Simulation summary

Formula, Space group, System, Theory, Remark, Result, observed
Co(ClO2)(ClO4)Cl, #2, -, r2SCAN+U, -, V/N 16.4 Å^3/atom, -
K3Sc(O2)3, #167, -, r2SCAN, -, formation enthalpy -1.56 eV/atom, -
LaPd2Al3, C2/m, -, r2SCAN, -, formation enthalpy -0.83 eV/atom, -
KZnP, #187, -, HSE06, -, calculated band gap 1.65 eV, -
KBeSb, #187, -, r2SCAN, -, hydrogenic donor binding energy 103.81 meV; effective Bohr radius of a hydrogenic donor 7.5 angstrom; static permittivity εs in the screened Coulomb potential of a point charge 9.2, -
NaOH·3H2O, #8, -, r2SCAN, -, calculated Eg^dir 4.89 eV, -
LiZn2InSe4, #7, -, G0W0 from r2SCAN, -, calculated smallest vertical QP gap minus fundamental QP gap (G₀W₀ without e–h interaction) 0.00 eV, -
Cs2HgTe2, C2/m, -, PBE, -, volumetric mass density 4.11 g cm⁻³; cohesive energy 2.09 eV/atom, -
TcF4 (technetium tetrafluoride), #64, -, r2SCAN+rVV10, -, site magnetic moment (max.) 1.56 μ_B; magnetization 0.00 T; energy by which FM order is favored over the best competing order -43 meV per magnetic atom, -
NaLuMgSe3, #160, -, HSE06, -, calculated band gap 3.00 eV, -
Rb2LaNb2O7Cl, #123, -, r2SCAN+rVV10, -, calculated Eg^dir 2.05 eV, -
BiZn2VO6, P-1, -, r2SCAN, -, V/N 13.0 Å^3/atom, -
scheelite lithium yttrium fluoride, -, -, r2SCAN, -, volumetric mass density 4.00 g cm⁻³; energy relative to competing phases -10 meV atom⁻¹; cohesive energy 5.59 eV/atom, "density = 3.99 g/cm³ (scheelite, 300 K)"
CaFe2As2 (Ca122), #139, -, r2SCAN, -, volumetric mass density 5.39 g cm⁻³; cohesive energy 4.01 eV/atom; DOS(EF) 0.11 per eV per atom, -
Fe2O3 (iron sesquioxide), #163, -, r2SCAN+U, -, calculated band gap 2.14 eV, "Fe2O3 (hematite, R-3c): band gap = 2.2 eV"
NiIrZnAl, #166, -, r2SCAN, -, formation enthalpy -0.58 eV/atom, -
Rb2NaOsO6, #99, -, r2SCAN, -, formation enthalpy -1.33 eV/atom, -
Ba2ScIrO6, Fm-3m, -, PBE, -, volumetric mass density 7.33 g cm⁻³; energy relative to competing phases -115 meV atom⁻¹; cohesive energy 5.78 eV/atom; DOS(EF) 0.32 per eV per atom, -
GeSiH6Br2, #2, -, r2SCAN+D4, -, volumetric mass density 2.54 g cm⁻³; energy relative to competing phases 50 meV atom⁻¹, -
G-phase V6Ni16Si7, -, -, r2SCAN, the magnetic order is undecided, site magnetic moment (max.) 1.79 μ_B; magnetization 0.12 T; absolute spin polarisation at the Fermi level 4 %; energy by which FM order is favored over the best competing order -30 meV per magnetic atom, -
Zr2IBr2Cl3, #38, -, r2SCAN+rVV10, -, V/N 31.2 Å^3/atom, -
LaFe2AsF4, #5, -, r2SCAN+U, -, site magnetic moment (max.) 3.19 μ_B; magnetization 0.00 T; energy by which FM order is favored over the best competing order -72 meV per magnetic atom, -
Ca3Pd, Pnma, -, r2SCAN, -, total magnetic moment per atom 0.00 Bohr magnetons per atom, -
Hf3GeO8, #1, -, PBE, -, volumetric mass density 8.89 g cm⁻³; energy relative to competing phases 41 meV atom⁻¹; cohesive energy 6.95 eV/atom, -
Ni5CdP3, #63, -, r2SCAN, -, V/N 12.9 Å^3/atom, -
Li4Fe3O8, #1, -, r2SCAN+U, -, site magnetic moment (max.) 3.85 μ_B; magnetization 0.00 T; energy by which FM order is favored over the best competing order -43 meV per magnetic atom, -
RbNiO2, #33, -, r2SCAN+U, -, V/N 16.2 Å^3/atom, -
FeTiN2, #166, -, r2SCAN, -, site magnetic moment (max.) 3.50 μ_B; magnetization 0.00 T; absolute spin polarisation at the Fermi level 0.0 %; energy by which FM order is favored over the best competing order -37 meV per magnetic atom, -
Rb4Mn7As6, #5, -, r2SCAN+rVV10, the magnetic order is undecided, total magnetic moment per atom 0.00 Bohr magnetons per atom, -
Tm2Ge(TeO6)(TeO3)2, P1, no spin, r2SCAN+rVV10, -, shear modulus G 31.3 GPa; modulus of elasticity 75.2 GPa, -
TlTaSI4, #5, -, r2SCAN+rVV10, -, V/N 35.6 Å^3/atom, -
AcTe2S, #63, -, optB86b-vdW, -, V/N 30.1 Å^3/atom, -